When cotunnite-type barium fluoride is calculated with r2SCAN, the minimum optical phonon frequency ω_min at the Γ point (imaginary modes negative) is 42.57 cm⁻¹, the average ε_∞ is 2.456 and the orientationally averaged refractive index in the long-wavelength limit is 1.567. In the lab, BaF2 (Pnma) shows a refractive index of 1.518 (9-coordinated Ba, at 589 nm, mean over crystal directions if anisotropic). In the lab, BaF2 (Fm-3m) shows an electronic permittivity of 2.18.
When PdCo (Pm3̄m, cubic) is calculated with PBEsol, the density is 10.63 g cm⁻³, the avg. NN distance r_NN is 2.560 Å, the unit-cell parameter a is 2.956 Å and the minimum distance from Pd to any other atom is 2.560 Å.
When calcium plumbate (Ca₂PbO₄) (Pbam, orthorhombic) is calculated with PBE, the effective mass of electrons is 0.38 m₀.
When ScI₃O₉ (P6₃, hexagonal) is calculated with LDA, the E_form is -1.0 eV/atom.